{"formula": "tetragonal GaAlSb₂ (gallium aluminum antimonide)", "sg": "I4̄2d", "case": "substitutional mercury on the aluminum site (Hg_Al), sublattice concentration 1/10", "xc": "r²SCAN", "substitution energy [eV]": 1.18}
{"formula": "chalcopyrite magnesium silicon phosphide", "case": "substitutional iridium on the magnesium site (Ir_Mg), sublattice concentration 1/10", "xc": "r²SCAN", "net spin moment of the cell [μB]": 0.999, "largest spin moment on one atom [μB]": 0.394}
{"formula": "V3RuRh4", "sg": "Amm2", "case": "Mn substituting for V (site 1 of 3), 1 in 12", "xc": "HISS", "remark": "doubtful: the cell isn't fully relaxed", "density of states within about 0.4 eV of the Fermi level [states/eV per atom]": 0.373, "spin polarisation near the Fermi level [%]": 25.40, "net spin moment of the cell [μB]": 15.81, "largest spin moment on one atom [μB]": 4.484}
{"formula": "(100)-oriented tetragonal intermetallic BaZnIn₃ surface", "sg": "I4mm", "case": "slab thickness = 4.7 Å", "xc": "GGA-PBEsol", "density of states within about 0.2 eV of the Fermi level [states/eV per atom]": 0.580}
{"formula": "(100)-oriented tetragonal intermetallic BaScSn surface", "sg": "P4/nmm", "case": "slab thickness = 12.4 Å", "xc": "EV93", "density of states within about 0.2 eV of the Fermi level [states/eV per atom]": 1.329}
{"formula": "rhombohedral Ta₂RuCoSi₂ (tantalum ruthenium cobalt silicide)", "sg": "R3̄m", "case": "neutral silicon vacancy (V_Si), relative to the pure elements, supercell of 24 atoms", "xc": "r²SCAN+SOC", "remark": "doubtful: it includes the strain energy of another functional's geometry", "formation energy [eV]": 1.88}
{"formula": "trigonal LuPdAs (lutetium palladium arsenide)", "sg": "P31m", "case": "neutral palladium self-interstitial (Pdᵢ), relative to the pure elements, supercell of 27 atoms", "xc": "HSE", "remark": "doubtful: it includes the strain energy of another functional's geometry", "formation energy [eV]": 3.35}
{"formula": "majindeite (Mo₃Mg₂O₈)", "case": "substitutional gallium on the molybdenum site (Ga_Mo), sublattice concentration 1/6", "xc": "r²SCAN", "remark": "doubtful: a label or description may not fit the structure that was computed", "lattice constant a [Å]": 5.855, "lattice constant c [Å]": 10.02, "mean distance from the doped site to its 6 nearest neighbours [Å]": 1.981, "change in volume per atom [%]": -1.021}
{"formula": "tetragonal InGaP₂ (indium gallium phosphide)", "sg": "P4̄m2", "case": "substitutional tellurium on the phosphorus site (Te_P) (next to 4 In), sublattice concentration 1/12", "xc": "HSE", "remark": "doubtful: it includes the strain energy of another functional's geometry", "substitution energy [eV]": 1.37}
{"formula": "cubic Cu₃AsSe₄", "sg": "P4̄3m", "xc": "r²SCAN", "lattice constant a [Å]": 5.557}
{"formula": "orthorhombic intermetallic Pd₂Al", "sg": "Pnma", "case": "substitutional gold on the palladium site (Au_Pd) (site 2 of 2), sublattice concentration 1/16", "xc": "SCAN", "remark": "doubtful: it includes the strain energy of another functional's geometry", "substitution energy [eV]": 0.41}
{"formula": "rhombohedral LiReO₃ (lithium rhenium oxide)", "sg": "R3c", "xc": "r²SCAN", "density of states within about 0.2 eV of the Fermi level [states/eV per atom]": 0.459}